Computed values

With DFT (PBEsol), we obtain for the (110) double perovskite Ba2YOsO6 surface (film thickness 8.8 Å) (remark: not the ground state; doubtful) a specific surface energy of 1.37 J/m2.